Within HSE06, the (001) surface of MoTi3C3 (space group Cmcm, No. 63) (thickness t = 10.7 Å) is found to have a mean density of states in a window of roughly ±0.2 eV centred on EF of 0.239 states/eV per atom. The (100) surface of InPd2Sb (space group P2_1/c, No. 14) (thickness t = 7.9 Å) was studied in HSE06 (remark: doubtful), where its mean density of states in a window of roughly ±0.2 eV centred on EF equals 0.377 states/eV per atom. Within LDA, the (010) surface of Pt2CoGe4 (space group C2/m, No. 12) (thickness t = 8.3 Å) is found to have a mean density of states in a window of roughly ±0.2 eV centred on EF of 0.524 states/eV per atom. Within r2SCAN, Ru3Nb2Ti (space group P4/mmm, No. 123) is found to have a mean density of states in a window of roughly ±0.2 eV centred on EF of 0.948 states/eV per atom. The (100) surface of Zn2Zr4S (space group C2/m, No. 12) (thickness t = 8.9 Å) was studied in PBEsol, where its mean density of states in a window of roughly ±0.2 eV centred on EF equals 1.095 states/eV per atom. The (11-20) surface of Al2PtBa (space group R3m, No. 160) (thickness t = 8.7 Å) was studied in rMS-RPBEl (remark: doubtful), where its mean density of states in a window of roughly ±0.2 eV centred on EF equals 0.558 states/eV per atom. Mn3Fe2Co2 (space group R3m) was studied in PBEsol, where its mean density of states in a window of roughly ±0.2 eV centred on EF equals 1.467 states/eV per atom. Within HSE06, Ni4Nb (space group Imma, No. 74) is found to have a mean density of states in a window of roughly ±0.2 eV centred on EF of 0.175 states/eV per atom. Within r2SCAN+rVV10, the (100) surface of In5Ti2 (space group P4/mbm, No. 127) (thickness t = 9.9 Å) is found to have a mean density of states in a window of roughly ±0.2 eV centred on EF of 0.838 states/eV per atom. Within HSEsol, the (100) surface of Cu2SrAsSb (space group P4/nmm, No. 129) (thickness t = 6.6 Å) is found to have a mean density of states in a window of roughly ±0.2 eV centred on EF of 0.330 states/eV per atom. The (11-20) surface of Ni2CoRu (space group R-3m, No. 166) (thickness t = 3.8 Å) was studied in r2SCAN, where its mean density of states in a window of roughly ±0.2 eV centred on EF equals 1.114 states/eV per atom, its spin polarization near EF equals -40.47 % and its maximum local spin moment equals 2.077 μ_B. The (110) surface of Ir5Mo4V (space group P4/mmm, No. 123) (thickness t = 7.7 Å) was studied in r2SCAN, where its mean density of states in a window of roughly ±0.2 eV centred on EF equals 0.985 states/eV per atom. Within r2SCAN+D3(BJ), a 2D sheet of VWS4 (space group Pmma, No. 51) (2L) is found to have a mean density of states in a window of roughly ±0.2 eV centred on EF of 0.444 states/eV per atom. Within HSE06, NpAsS (space group P4/nmm) is found to have a mean density of states in a window of roughly ±0.2 eV centred on EF of 0.239 states/eV per atom, a spin polarization near EF of 46.36 % and a maximum local spin moment of 3.506 μ_B. A 2D sheet of CoTeI (space group Pmmn, No. 59) (number of layers: 1) was studied in rVV10, where its mean density of states in a window of roughly ±0.2 eV centred on EF equals 0.479 states/eV per atom. The (100) surface of CoTiGe (space group Pnma, No. 62) (thickness t = 12.3 Å) was studied in LDA, where its mean density of states in a window of roughly ±0.2 eV centred on EF equals 0.676 states/eV per atom.